Computed values

silicon (Si), platinum on a lattice site adjacent to carbon on a lattice site, charge -1, spin 1/2, about Cs symmetry, nucleus: Si with 4 Si at 2.35 to 2.37 Å, 6.02 Å from the atom with the most spin, mean of 2 alike
functional: HSE06
remark: the isotropic part lacks core polarization
isotropic ²⁹Si hyperfine coupling a: -31.0 MHz
axial ²⁹Si hyperfine coupling b (A∥ = a + 2b): -3.67 MHz